Calculated properties

formula  case  functional  remark  ε(+5/+4) − E_VBM, a-InGaZnO4 [eV]
O vacancy with added S near the amorphous Al2O3/amorphous InGaZnO4 interface  5.1 Å into the amorphous Al2O3 from interface 1  HISS  one site in one model; a metastable level in HSE06; the glass itself may hold the carrier; the passivant doesn't stay bonded at the defect; the defect moves or rebonds away from this site; includes a wider rearrangement of the stack; the same calculation in HSE06 missed its lab check  0.43